DFT results

Q: What does DFT (r2SCAN) give for a Zn atom (bonded to 4 O; 3.68 Å from the defect) at interstitial H (charge -1; as H on metal; nearest metals In at 1.8 Å, Zn at 2.7 Å, In at 2.8 Å, Zn at 2.9 Å and Zn at 2.9 Å) in In-Zn-O in the amorphous phase (In:Zn at. ratio 1:5) (remark: not checked against measurements; a learned potential made the glass; usually not the lowest form at this charge; includes a lasting rearrangement of the glass; without the cell's charged background, about 0.2 eV higher per unit of positive charge; with the core hole its sign may differ)?
A: The Zn 1s XPS binding energy shift (initial-state approximation) referenced to the mean of all Zn sites in the defect-free film is -0.16 eV and the initial-state Zn 1s core-level binding energy shift relative to the same atom in the defect-free structure is -0.05 eV.